Simulation summary

formula, symmetry, theory, remark, energy of the lowest plasmon for the best-conducting or the mean polarisation [eV]
Li3Tl5Sb, P63/mcm, "r2SCAN, for the best-conducting or the mean polarisation", -, 10.78
1T-TaS2, -, "r2SCAN+rVV10, for the best-conducting or the mean polarisation", above a zero of ε1 at 2.74 eV that is too damped to count, 21.71
cubic MgCuGe, F-43m, "r2SCAN, for the best-conducting or the mean polarisation", -, 2.28
cubic LiMgAuIn, F-43m, "r2SCAN, for the best-conducting or the mean polarisation", -, 1.96